First-principles data

Within PET-MAD-S 1.6 (machine-learned potential), a neutral Si vacancy in SrAl3Si (I4mm) (45-atom cell, from the pure elements) is found to have a formation energy of 1.15 eV.
Within optB86b-vdW, Y2NiAl4Si2 (I4/mmm, no. 139) is found to have a density of states within about 0.4 eV of the Fermi level of 0.332 states/eV per atom.